Within PBEsol, the (11-20) AlInPAs surface (R3m) (8.1 Å slab) is found to have a valence band maximum below the vacuum level of 5.35 eV.

Within PBE, the (100) ordered GaP0.4As0.6 surface (Imm2) (7.9 Å slab) is found to have a valence band maximum below the vacuum level of 5.03 eV.